First-principles data

Q: What does PBEsol give for a neutral O interstitial in LiLaC2O6 (C2/c) (40-atom cell, from the pure elements)?
A: The formation energy is 1.57 eV.

Q: What does PBEsol give for As_Nb× (site 3 of 5) in ordered Ta₀.₁₂₅Nb₀.₈₇₅As₀.₁₂₅P₀.₈₇₅ (#3) (32-atom cell, chemical potentials of the pure elements)?
A: The formation energy is 4.27 eV.